crystal	case	method	remark	result
gaseous In(C5Me5)Me	name: methyl(pentamethylcyclopentadienyl)indium	binary-encounter-Bethe (BEB) theory on G0W0 levels//ωB97X-D3(BJ)	this method missed its lab check	peak total electron-impact ionization cross section 36.1 Å²
4H-SiC	H_i–V_C, hexagonal C site, spin moment 0 μB in charge state +3 and 1 μB in charge state +2, metastable in charge state +3	DD-r²SCAN	one charge is never the lowest (negative U); one vibration describes it poorly; such barriers missed their lab check, and real ones can be far lower	classical capture barrier from the configuration-coordinate curves (hole capture at charge +2) 0.06 eV; Marcus capture barrier (hole capture at charge +2) 0.01 eV
(001)-(2×1) surface of Si, clean away from the reaction site	reaction NH2* → NH* + H* (decomposition of an adsorbed fragment; the group's H moves to a surface Si atom that is two bonds from its site, and its N atom bonds to a surface Si atom that is bonded to its site) at the two atoms of one dimer (Si-NH2 and Si-H), cell cross-section 2.36 nm² parallel to the surface	r²SCAN+rVV10	not checked against measurements	reaction energy 0.51 eV; reaction energy (to the product, at the best site found) -0.11 eV
CdTe	Br_Te defect, charge +1, atom: Cd with 3 Te at 2.80 Å and 1 Br at 3.02 Å, 3.0 Å from the defect	HSE06 ΔSCF on r²SCAN geometries	such values missed their lab check, which had only other elements	core-level Cd 3d binding-energy shift (relative to the perfect crystal) 0.59 eV
gaseous IrH(PF3)	name: hydrido(trifluorophosphine)iridium	G0W0@ωB97X-D3(BJ)//ωB97X-D3(BJ)	not checked against measurements	binding energy of occupied level 1 (counted from the highest, with levels of like energy grouped) 7.9 eV; binding energy of occupied level 2 (counted from the highest, with levels of like energy grouped) 8.4 eV; binding energy of occupied level 3 (counted from the highest, with levels of like energy grouped) 9.4 eV; binding energy of occupied level 4 (counted from the highest, with levels of like energy grouped) 10.1 eV; binding energy of occupied level 5 (counted from the highest, with levels of like energy grouped) 12.9 eV; binding energy of occupied level 6 (counted from the highest, with levels of like energy grouped) 14.1 eV
amorphous gallium zinc oxide with an atomic Ga:Zn ratio of 1:5	O atom (bonded to 4 Zn at 1.96 to 2.07 Å), pristine structure from quench run 4	r2SCAN meta-GGA	such values missed their lab check; a learned potential made the glass	quadrupole coupling C_Q of ¹⁷O 1.77 MHz; field-gradient asymmetry η 0.45
aqueous cleavage of the Si-O bond of Si(OH)3-OC2H5 (a cluster model of deposited SiO2) by water (helped by H3PO4)	1 M etchant, 3 more waters treated explicitly, associative channel	LC-ωPBE-D3(BJ)/SMD//B3LYP-D4	this method missed its lab check	Gibbs energy of the reactant complex relative to the separated reactants (25 °C) 21.8 kJ/mol; Gibbs energy of the first intermediate relative to the separated reactants (adduct, 25 °C) 67.4 kJ/mol; Gibbs energy of the second transition state relative to the separated reactants (H transfer, 25 °C) 64.2 kJ/mol; Gibbs energy of the second intermediate relative to the separated reactants (adduct, 25 °C) 67.7 kJ/mol; Gibbs energy of the product complex relative to the separated reactants (25 °C) 8.2 kJ/mol
non-crystalline HfO2 carrying 6.7 fluorine atoms per nm² of surface	surface Hf atom (bonded to 3 O and 3 F, and to O of the adsorbate; 2.7 Å below the adsorbate-free surface's top heavy atom) beside intact adsorbed H2O, surface concentration Γ = 0.84 nm⁻²	r²SCAN on r²SCAN+rVV10 geometries	one small patch, and a learned potential made the glass; the surface is metastable, as it has a lower form; a bond of the surface opens	Bader charge of Hf (ground state) 2.70 e; Bader charge of Hf (with the core hole, counting its charge) 2.87 e
α-cristobalite SiO2(101) surface with 4.9 single silanol groups per nm²	band of the bend of OH bonded to Al and Si (one mode per cell) at the reacting site after the step Al-O-H* + HfCl4 → Al-O-HfCl3* + HCl (earlier: AlMe3 monomer binds at O-H and loses Me as CH4, then H2O replaces the grafted group's Me with OH, releasing CH4 (twice)), cell covering 1.6 square nanometres	rev-vdW-DF2	such values missed their lab check in r2SCAN+rVV10; the product may have lower forms	harmonic wavenumber 1192 cm-1
wet-etch step in which aqueous F⁻ breaks the Si-Sn bond of the SiGeSn cluster model SiH2(OH)-SnH3	1 M etchant, 3 more waters treated explicitly, associative channel	ωB97M-V/SMD//B3LYP-D4	this method missed its lab check; the change with temperature is unreliable; rough, as its top isn't a saddle	Gibbs energy barrier at 80 °C (largest rise from the reactants or any minimum reached first) 45.1 kJ/mol; log10 of the Eyring rate per bond in s⁻¹ (80 °C, 1 mol/L of etchant) 6.2
Mo(CO)6 adsorbate on bixbyite In2O3(111) bearing 3.4 bridging F per nm² from fluorination	undissociated, 0.56 molecules/nm²	ωB97M-V//r²SCAN+rVV10	not checked against measurements	adsorption energy (negative if bound) -0.73 eV
HCN* on Al/Ru-terminated RuAl(110)	-	optB88-vdW//rev-vdW-DF2	the same calculation in rev-vdW-DF2 missed its lab check on binding energies	harmonic free energy of adsorption at 10 Pa (200 °C) -0.89 eV; harmonic free energy of adsorption at 10 Pa (300 °C) -0.63 eV; harmonic free energy of adsorption at 10 Pa (400 °C) -0.38 eV